DFT results

Within r²SCAN+rVV10, α-PbO₂-type TiO₂ with 1 Ga and 1 V both substituting for Ti per 16 formula units (lowest arrangement found, stress-free, space group C2) (remark: not checked against measurements; the α-PbO2-type cell's phonons weren't tested) is found to have an avg. bond distance for Ti of 1.937 Å, an effective co-ordination number of titanium of 5.5, an avg. bond distance for Ga of 1.971 Å, an effective co-ordination number of gallium of 5.9, an avg. bond distance for V of 1.804 Å and an effective co-ordination number of vanadium of 4.5.
rutile TiO2 with 1 Ga for Ti and 1 Cl for O in 16 formula units (lowest arrangement found, stress-free, space group Cm) was studied in r²SCAN+rVV10 (remark: not checked against measurements; the rutile cell can't hold a distortion that may lower it), where its avg. bond distance for Ti equals 1.944 Å, its shortest bond distance involving titanium equals 1.768 Å, its effective co-ordination number of titanium equals 5.5, its maximum Ti displacement from the ideal position equals 0.42 Å, its avg. bond distance for Ga equals 1.965 Å and its shortest bond distance involving gallium equals 1.931 Å.
Bi/K co-doped perovskite BaTiO₃ (1 Bi_Ba + 1 K_Ba per 8 f.u.) (lowest arrangement found, stress-free, space group Cm) was studied in r²SCAN+rVV10 (remark: not checked against measurements; functionals give different space groups), where its avg. bond distance for Ti equals 1.938 Å, its shortest bond distance involving titanium equals 1.800 Å, its effective co-ordination number of titanium equals 5, its maximum Ti displacement from the ideal position equals 0.27 Å and its maximum O displacement from the ideal position equals 0.12 Å.
Within r²SCAN+rVV10, anatase TiO2 with 4 P for Ti and 1 Ti vacancy in 16 formula units (lowest arrangement found, stress-free, space group P1) (remark: not checked against measurements) is found to have an avg. bond distance for Ti of 1.905 Å, an effective co-ordination number of titanium of 5, an avg. bond distance for P of 1.535 Å and an effective co-ordination number of phosphorus of 3.9.